Computed values

DFT (PBE) gives cubic perovskite potassium zinc fluoride a K$_{0}$ of 70 GPa. Experiment gives it a bulk modulus of 79.97 GPa (cubic perovskite, 295 K, adiabatic, from single-crystal elastic constants, ultrasonic pulse).
DFT (r2SCAN) predicts that LuPdIn (P-62m) has a K$_{0}$ of 101 GPa.
DFT (r2SCAN) gives Cr3MnZnB5 (Cmcm) a K$_{0}$ of 196 GPa.
DFT (PBE) gives tetragonal TaVOs$_{4}$Ga$_{2}$ (P4/mmm) a K$_{0}$ of 269 GPa.
DFT (r2SCAN) predicts that hexagonal RbAuTe (P6$_{3}$/mmc) has a K$_{0}$ of 31 GPa.
DFT (r2SCAN) predicts that rhombohedral BaSrHg$_{2}$O$_{4}$ (R$\bar{3}$m) has a K$_{0}$ of 56 GPa.
DFT (r2SCAN) predicts that CoZnGe (Cmce) has a K$_{0}$ of 104 GPa.
DFT (PBE) predicts that cubic Nb$_{3}$Rh (Pm$\bar{3}$n) has a K$_{0}$ of 203 GPa.
DFT (r2SCAN) gives ilmenite cadmium titanate (R$\bar{3}$) a K$_{0}$ of 171 GPa. As measured, CdTiO3 (perovskite, Pnma) has a bulk modulus of 212 GPa (isotropic aggregate).
r2SCAN+rVV10 predicts that trigonal RbAlGe$_{2}$O$_{6}$ (P$\bar{3}$1m) has a K$_{0}$ of 79 GPa.
DFT (r2SCAN) predicts that tetragonal Pd$_{5}$Ag$_{3}$Sn$_{2}$ (I4/m) has a K$_{0}$ of 136 GPa.
DFT (r2SCAN) predicts that Ta3Si5P (C2) has a K$_{0}$ of 194 GPa.
DFT (r2SCAN) predicts that Na5InO4 (Pmmn) has a K$_{0}$ of 56 GPa.
r2SCAN+U gives Co3BO6 (P21) a K$_{0}$ of 210 GPa.
r2SCAN+rVV10 predicts that α-vanadyl sulfate has a K$_{0}$ of 69 GPa.
r2SCAN+rVV10 gives tetragonal LaPtAu (P4/nmm) a K$_{0}$ of 107 GPa.